The reaction Si-H + H2 → Si-H + H2 of one molecule with one Si-H bond in a-SiC:H (42 at.% H, Si₄₀C₄₄H₆₀) (one 1.49 Å bond chosen for a low-energy saddle point, first coordination shell 1 H + 3 C around the attacked Si and 1 Si around the leaving H) was studied in PBE0-D3(BJ) on r²SCAN+rVV10 geometries (remark: barely checked against measurements; the glass is a bond-switching model; other bonds change too; probably about 0.2 eV too low, to judge by coupled cluster on molecules), where its reaction barrier measured from the free molecule and the empty glass equals 2.28 eV and its reaction barrier measured from the molecule's most stable state beside the bond equals 2.35 eV. Pt(MeCp)Me3 adsorbed on bare Ge(100), with buckled dimers (p(2×2)) (coverage 0.78 per nm², intact) was studied in RPBE-D3//r²SCAN+rVV10 (remark: the same calculation in r2SCAN+rVV10 missed its lab check; partly dissociated, with a bond stretched by over 18%; at best metastable, as a reacted form is lower in r2SCAN+rVV10), where its ΔE_ads (negative means binding) equals -1.26 eV. Within HSE06, near-interfacial V_O defect with one N atom added, a-SiO₂ on a-InGaZnO₄, model #2 (distance from interface 1 into the amorphous InGaZnO₄: 6.6 Å) (remark: one site in one model; a nearby site is lower; a lower state of another sort isn't counted; a lower structure may be missing; includes a wider rearrangement of the stack; an unsure charge correction; not checked against measurements) is found to have an E_b(N) at E_F = E_V of a-InGaZnO₄ (vs. free N atom, E_b > 0 means bound) of 7.86 eV and a dissociation energy for release of a free N atom, E_F at midgap of a-InGaZnO₄ of 5.24 eV. Within PBE0-D3(BJ)//ωB97X-D3(BJ), the gas-phase dissociative electron attachment e⁻ + NClBr → NBr + Cl⁻ (remark: not checked against measurements) is found to have a minimum energy thermochemically required for the reaction at 0 K of -1.39 eV. Within RPBE//r²SCAN+rVV10, the etch step *Ti + *OH + HCl(g) + H2O(g) → *Ti-Cl + H2O(g) + H2O(g) (HCl turning OH into H2O, with H2O as the proton's relay) on hydroxylated anatase TiO₂ (001) surface, 4.7 terminal OH nm⁻² (1.28 nm^2 surface supercell) (remark: not checked against measurements; a barrierless path may exist; a higher saddle may lie on the way; the saddle covers only a later part of the step) is found to have an energy barrier from the start of the reaction path of 0.45 eV, a transition state energy with respect to the separated reactants of -0.03 eV and an overall barrier including desorption (largest rise from any state to a later one) of 0.52 eV. Within CCSD(T)//ωB97X-D3(BJ), the process e⁻ + Zr(NH₂)₄ → Zr(NH₂)₃⁻ + NH₂ (DEA, gas phase) (remark: not checked against measurements) is found to have a minimum energy thermochemically required for the reaction at 0 K of 3.95 eV. Within PBE0-D3(BJ)//ωB97X-D3(BJ), the gas-phase dissociative ionization e⁻ + InMe(OMe) → In(OMe) + CH3⁺ + 2 e⁻ (remark: not checked against measurements) is found to have a minimum energy thermochemically required for the reaction at 0 K of 10.67 eV. An O atom (neighbours Ga at 1.84 Å (which has 4 O), Ga at 1.88 Å (4 O), Zn at 1.98 Å (4 O); 3.63 Å from the defect) at an O vacancy (charge 0; the missing O was bonded to 2 Ga and 1 Zn; nearest metals Ga at 1.3 Å, Ga at 1.3 Å, Zn at 3.0 Å, Zn at 3.0 Å and Zn at 3.5 Å) in a-InGaZnO (In:Ga:Zn = 1:3:6) was studied in r²SCAN (remark: not checked against measurements; a learned potential made the glass; includes a lasting rearrangement of the glass; with the core hole its sign may differ), where its initial-state chemical shift of the O 1s binding energy from its mean in the defect-free film equals -0.11 eV and its initial-state O 1s core-level binding energy shift relative to the same atom in the defect-free structure equals -0.74 eV. Within r²SCAN+rVV10, layered hexagonal AlN constrained to remain unbuckled with Y/(total cations) = 25% and the dopants filling entire cation rows along the c direction (Al₃₆Y₁₂N₄₈ supercell, zero stress) is found to have a Q_Bader(Al), mean of 2.49 e, a Q_Bader(Y), mean of 1.97 e and a Q_Bader(N), mean of -2.36 e. Within HSE06, a pair made of a nitrogen-site vacancy and antisite silicon on the nitrogen sublattice in β-Si₃N₄ (P6₃/m, no. 176) (3-fold Si-coordinated N site (mean distance 1.73 Å) and 3-fold Si-coordinated N site (mean distance 1.74 Å), total magnetic moment 0 μB for q = +2 and 1 μB for q = +1, metastable configuration for q = +2) (remark: from an extrapolated curve; such barriers missed their lab check, and real ones can be far lower) is found to have a classical electron trapping barrier from configuration-coordinate potential energy curves, defect charge +2 before capture of 2.21 eV. the gas-phase ion-pair formation e⁻ + Si(nPr)(OMe)3 → Si(OMe)3⁻ + nPr⁺ (rearranged) + e⁻ was studied in ωB97M-V//ωB97X-D3(BJ) (remark: not checked against measurements), where its minimum energy thermochemically required for the reaction at 0 K equals 9.63 eV. the reaction Ta(N(CH3)2)4N* + H* → Ta(N(CH3)2)3N* + HN(CH3)2* on N-terminated ε-TaN(10-11) was studied in harmonic transition-state theory on rev-vdW-DF2 (remark: this method missed its lab check on barriers), where its log10 of the forward rate constant in s⁻¹ at 200 °C, per site at unit coverages equals -10.4, its log10 of the forward rate constant in s⁻¹ at 300 °C, per site at unit coverages equals -6.3, its log10 of the forward rate constant in s⁻¹ at 400 °C, per site at unit coverages equals -3.3 and its base-10 logarithm of the per-site reverse rate constant in s⁻¹ at 300 °C and unit coverages equals -16.1. A pair made of phosphorus replacing silicon and boron replacing silicon in alpha-quartz SiO₂ (P3₂21, no. 154) (charge state 0) was studied in r²SCAN (remark: such values missed their lab check), where its defect-induced change in the 1s binding energy of one oxygen atom 0.7 Å from the center of the defect (initial-state model, relative to the perfect crystal) equals -1.10 eV, its defect-induced change in the 1s binding energy of one oxygen atom 2.1 Å from the center of the defect (initial-state model, relative to the perfect crystal) equals -0.37 eV, its O 1s binding energy shift from the defect-free crystal in the initial-state approximation, for one atom 2.4 Å from the defect centre (lower value of 2 site types at this distance) equals -0.30 eV, its initial-state ΔE_B(O 1s) w.r.t. perfect crystal (one atom at r = 2.4 Å from defect center, higher-valued of 2 site types at this r) equals 0.87 eV, its defect-induced change in the 1s binding energy of one oxygen atom 2.5 Å from the center of the defect (initial-state model, relative to the perfect crystal) equals -0.36 eV and its defect-induced change in the 1s binding energy of one oxygen atom 2.8 Å from the center of the defect (initial-state model, relative to the perfect crystal) equals 0.89 eV. Within ωB97M-V/C-PCM//B3LYP-D4, the Si-O bond-breaking step in wet etching of low-k SiCOH (modeled by the Si(CH₃)(OH)₂-OSi(OH)₃ cluster) by aqueous HF₂⁻ (3 additional explicit water molecules, 1 M etchant, associative pathway, not the lowest path found) (remark: this method missed its lab check) is found to have a Gibbs free energy of activation ΔG‡ at 25 °C for the greatest climb from the reactants or any previously reached minimum of 50.8 kJ/mol. zinc-blende SiC (3C, F-43m) containing 4.5×10²⁰ N atoms/cm³ in place of 0.926% of the Si atoms (neutral dopants in a periodic supercell, lattice constants fixed at the undoped r2SCAN values, 3m site symmetry, without SOC) was studied in TASK on r²SCAN geometries (remark: not checked against measurements), where its theoretical mean height above the valence band edge of the majority-spin impurity band in the forbidden gap equals 1.08 eV, its theoretical energy of the in-gap impurity band bottom in the majority-spin channel with respect to the valence band edge equals 1.02 eV, its theoretical E_top − E_VBM of the majority-spin in-gap impurity band equals 1.09 eV, its electron filling of the in-gap majority-spin dopant band equals 100 %, its dopant (N) contribution to the spin-majority defect band in the gap equals 34 % and its contribution from the neighbours of N to the impurity band in the band gap (majority spin) equals 33 %. Within r²SCAN on r²SCAN+rVV10 geometries, a C atom (bonded to H, N and C; one of 2 alike) of intact adsorbed pyridine on pristine Al(111) (at a coverage of 0.91/nm²) is found to have a ground-state Bader charge of C of 0.48 e, a Bader atomic charge q(C) in the core-hole final state, hole charge counted of -0.78 e and an extra electrons in the adsorbate's Bader volumes with the core hole relative to the ground state (overestimate of charge transfer) of 1.02. Within PBE0-D3(BJ), the gas-phase reaction BFCl2 → BCl2 + F (remark: not checked against measurements) is found to have a bond strength as the dissociation enthalpy at T = 298 K of 670.8 kJ/mol and a reaction entropy at a temperature of 298 K and a pressure of 1 bar of 142 J/(mol K). Within PW6B95-D3(BJ)//ωB97X-D3(BJ), the gas-phase insertion Pt(MeCp)(CH3)3 + SiCl2 → Pt(SiCl2CH3)(MeCp)(CH3)2 (remark: the same calculation in ωB97M-V missed its lab check on transition metals' reaction enthalpies) is found to have a ΔH of reaction at 298 K of -294.8 kJ/mol. Y on Al's site in α-Al2O3 (R-3c) (charge +1, spin 1/2, about C1 symmetry, nucleus: O with 3 Al at 1.86 to 1.95 Å and 1 Y at 2.14 Å, 2.25 Å from the atom with the most spin) was studied in PBEsol on HSE06 geometries, where its ¹⁷O hyperfine coupling (A_xx + A_yy + A_zz)/3 equals -28.7 MHz, its ¹⁷O dipolar hyperfine coupling T (A∥ = a_iso + 2T) equals -31.8 MHz, its C_Q(¹⁷O) equals -2.32 MHz and its Voronoi spin population of the atom equals 0.195 electrons. lanthanum iridium germanide (LaIrGe) (I4₁md, no. 109) (relaxed using the r2SCAN functional) was studied in LAK + Boltzmann transport with a constant mean free path (remark: the same calculation in r2SCAN missed its lab check), where its apparent Hall density at T = 295 K based on the magnitude of the average R_H equals 2.01 ×10²² cm⁻³ and its Hall mobility per nm of mean free path at 295 K equals 0.878 cm²/Vs. An O atom (of a hydroxyl; neighbours In at 2.15 Å (which has 6 O), In at 2.18 Å (6 O), In at 2.54 Å (6 O); H at 0.993 Å; 0.99 Å from the defect) at interstitial H (charge +1; as a hydroxyl; nearest metals In at 2.6 Å, Zn at 2.6 Å, In at 2.7 Å, In at 2.9 Å and In at 3.0 Å) in indium zinc oxide (amorphous, 1 In per 1 Zn) (spectrum broadened by 1 eV, photon energies calibrated using the experimental ZnO peak) was studied in LAK with a full core hole on r²SCAN geometries (remark: not checked against measurements; a learned potential made the glass; includes a lasting rearrangement of the glass), where its maximum cross-section σ_max of the 1st of 3 O K-edge absorption peaks equals 0.87 Mb, its σ_abs at O K-edge peak 2 of 3 equals 0.96 Mb and its oxygen K-edge X-ray absorption cross section at peak 3 of 3 equals 0.87 Mb. An O atom (of a hydroxyl; neighbours Zn at 1.90 Å (which has 4 O), In at 2.15 Å (5 O); H at 0.989 Å; 0.99 Å from the defect) at interstitial H (charge -1; as a hydroxyl; nearest metals Zn at 2.6 Å, In at 2.8 Å, In at 2.8 Å, Zn at 2.9 Å and Zn at 3.1 Å) in amorphous InGaZnO4 of low density (4.75 g/cm³) was studied in HSE06 on r²SCAN geometries (remark: such values missed their lab check; a learned potential made the glass; it may ionize in a larger cell; metals trap two of the electrons, and in HSE06 such forms are almost never as stable as charge +1; the sign means little, as η is near 1), where its ¹⁷O C_Q equals 5.47 MHz and its η_Q equals 0.91. Within HSE06 ΔSCF on r²SCAN geometries, a pair made of a carbon-site vacancy and antisite silicon on the carbon sublattice in 4H-SiC (4H polytype, charge 0, on the C site with 4 Si at 1.89 Å and the C site with 4 Si at 1.88 to 1.90 Å, atom: C with 4 Si at 1.90 to 1.97 Å, 2.9 Å from the defect) (remark: such values missed their lab check) is found to have a C 1s core-level shift relative to the same site in the perfect crystal of 0.30 eV and a C 1s core-level shift with respect to the site-averaged pristine bulk value of 0.33 eV. The reaction Ta(NMe2)5 → Ta(NMe2)4* + NMe2* (Ta(NMe2)5 = pentakis(dimethylamido)tantalum) on bare Ru(0001) surface (simulation cell cross-section 1.01 nm²) was studied in r²SCAN+rVV10 (remark: not checked against measurements), where its reaction energy from the separated reactants to the adsorbed products equals -3.36 eV. the RhCl(CO)₂ + AlCl₃ → AlCl₄ + Rh(CO)₂ reaction with all species adsorbed on Al/Rh-terminated RhAl(110) was studied in harmonic transition-state theory on r²SCAN+rVV10//rev-vdW-DF2 (remark: the same calculation in rev-vdW-DF2 missed its lab check on barriers; a lower path, on which other bonds change too, may exist; only an estimate, as no saddle converged), where its log10 of the forward rate constant in s⁻¹ at 200 °C, per site at unit coverages equals 10.2, its log10 of the forward rate constant in s⁻¹ at 300 °C, per site at unit coverages equals 10.8, its log10 of the forward rate constant in s⁻¹ at 400 °C, per site at unit coverages equals 11.2 and its base-10 logarithm of the per-site reverse rate constant in s⁻¹ at 300 °C and unit coverages equals 7.7. an isolated slab with 6 metal-atom layers built from bulk ferroelectric Pca21 Hf₀.₅Zr₀.₅O₂ in the (100) orientation (c-axis polarization, plane-by-plane Hf/Zr alternation, top and bottom each with 2 NH in place of O per 26 Å² cell) was studied in r²SCAN+rVV10 (remark: not checked against measurements), where its cation layer 1–2 spacing (numbering from the +P face) equals 2.543 Å, its cation layer 2–3 spacing (numbering from the +P face) equals 2.634 Å, its cation layer 3–4 spacing (numbering from the +P face) equals 2.634 Å, its cation layer 4–5 spacing (numbering from the +P face) equals 2.633 Å and its cation layer 5–6 spacing (numbering from the +P face) equals 2.546 Å. Within r²SCAN, an O atom (bonded to 3 In; 3.13 Å from the defect) at an O vacancy (charge +2; the missing O was bonded to 3 In and 1 Zn; nearest metals Zn at 2.1 Å, In at 2.2 Å, In at 2.8 Å, In at 2.9 Å and Ga at 3.1 Å) in a-InGaZnO (In:Ga:Zn = 2:1:1) (remark: such values missed their lab check; a learned potential made the glass; includes a lasting rearrangement of the glass) is found to have a ¹⁷O C_Q of 4.09 MHz and a η_Q of 0.76. Within HSE06 on r²SCAN+rVV10 geometries, few-layer WS₂ (8 layers, stacked AbA/BcB/CaC/AbA/BcB/CaC/AbA/BcB) (stacking sequence read from the bottom up, capital letters denote anions) (remark: not checked against measurements) is found to have a fraction of the CBM state localized on layer 3 from the bottom of 0.00 %, a fraction of the CBM state localized on layer 4 from the bottom of 0.00 %, a fraction of the CBM state localized on layer 5 from the bottom of 0.00 %, a fraction of the CBM state localized on layer 6 from the bottom of 0.00 %, a fraction of the CBM state localized on layer 7 from the bottom of 0.00 % and a fraction of the CBM state localized on layer 8 from the bottom of 0.00 %. Within GGA-PBEsol, a pair made of interstitial hydrogen and nitrogen replacing sulfur in 2H-MoS₂ (2H polytype, at the measured lattice, charge 0, C3v symmetry, local vibrational mode: the 3rd highest of 5) is found to have a harmonic vibrational frequency of 598 cm^-1. the Si-C bond-breaking step in wet etching of low-k SiCOH (modeled by the SiF₃-CH₃ cluster) by aqueous OH⁻ (with 6 extra explicit water molecules and 1 M etchant, via an associative route) was studied in ωB97M-V/SMD//B3LYP-D4 (remark: this method missed its lab check), where its Gibbs free energy of activation ΔG‡ at 25 °C for the greatest climb from the reactants or any previously reached minimum equals 138.9 kJ/mol, its decadic logarithm of the Eyring–Polanyi rate per bond in s⁻¹ at 25 °C with etchant at 1 mol dm⁻³ equals -11.5 and its log k_2 (Eyring, per bond, k_2 in M⁻¹ s⁻¹, 25 °C, infinite dilution) equals -3.0. Copper replacing gallium in zinc-blende GaAs was studied in r²SCAN, where its Bader charge on Cu for defect charge state q = -1 equals 0.24 e and its Bader charge on Cu for defect charge state q = -2 equals 0.20 e. Within r²SCAN + SOC + Boltzmann transport with a constant mean free path, tin phosphide (SnP₃) (R3̄m, no. 166) (relaxed using the r2SCAN functional) (remark: the same calculation in r2SCAN missed its lab check) is found to have an apparent Hall density at T = 295 K based on the magnitude of the average R_H of 2.74 ×10²² cm⁻³ and a Hall mobility per nm of mean free path at 295 K of 0.834 cm²/Vs.